Q: What does LDA give for B27 titanium monosilicide?
A: The electronic density of states near the Fermi level (within about 0.2 eV) is 0.288 states/eV per atom.

Q: What does PBEsol give for a slab cut parallel to the (10$\bar{1}$0) plane of zirconium(III) nitride (approx. thickness 8 Å, Hf instead of the outermost Zr)?
A: The electronic density of states near the Fermi level (within about 0.2 eV) is 0.381 states/eV per atom.

Q: What does PBEsol give for FeCo$_{2}$Pd$_{2}$ (C2/m)?
A: The electronic density of states near the Fermi level (within about 0.2 eV) is 0.967 states/eV per atom, the spin polarization near E$_{F}$ is -71.27 % and the largest single-site spin moment (m$_{max}$) is 2.833 μB.

Q: What does PBEsol give for ordered W$_{0.5}$Mo$_{0.5}$Si$_{2}$(100) (C2/m) (d$_{slab}$ = 15.7 Å)?
A: The electronic density of states near the Fermi level (within about 0.2 eV) is 0.309 states/eV per atom.